With hybrid DFT (HSE06), we obtain for interstitial-type O defect near the interface of an orthorhombic Hf0.5Zr0.5O2(100) layer on non-crystalline SiO2 (0.4 Å into the orthorhombic Hf0.5Zr0.5O2 from interface 2, bonded to 1 Hf + 1 Si + 1 Zr at charge +2, bonded to 1 Hf + 1 Si + 1 Zr at charge -2) (remark: one site in one model; the defect moves or rebonds away from this site; this method missed its lab check; includes rebonding) a mass-weighted displacement ΔQ between the charge states (0/-2) of 16.0 amu^½ Å.

With DLPNO-CCSD(T)/CBS//B3LYP-D4 plus ωB97M-V/SMD solvation, we obtain for the aqueous oxidation of the Si-Si bond of Si(NH2)3-SiH3 (a cluster model of silicon-rich nitride) by H2O2 (3 extra explicit H2O, [etchant] = 1 M, multistep oxidation pathway) (remark: this method missed its lab check) a Gibbs energy barrier at 25 °C (largest rise from the reactants or any minimum reached first) of 56.1 kJ/mol and a log10 of the Eyring rate per bond in s⁻¹ (25 °C, 1 mol/L of etchant) of 3.0.

Calculations on CH4 adsorbed on Pt(111), with a quarter layer of O in fcc hollows (2×2) (coverage 0.94 per nm², intact) with r²SCAN+rVV10 yield a deformation energy of the surface of 0.00 eV, a deformation energy of the adsorbate of 0.01 eV, an interaction energy of the deformed adsorbate and surface of -0.27 eV, a nonlocal dispersion term of the adsorption energy of -0.16 eV, a zero-point energy change on adsorption of 0.01 eV and a highest harmonic wavenumber of the adsorbate of 3152 cm-1.

Calculations on one Sc atom replacing an N atom in the topmost plane of the TiN(100) surface (optimized geometry has Sc off its nominal site) with rev-vdW-DF2 (remark: this method missed its lab check on pure metals; magnetic, but relaxed without spin; metastable, as the impurity lies lower away from the site) yield a substitution energy (Sc taken from solid Sc, N returned to gaseous NH3 minus 3/2 H2) of 4.03 eV and a segregation energy (from the like site 4.3 Å deep, negative if this site is favored) of -5.80 eV.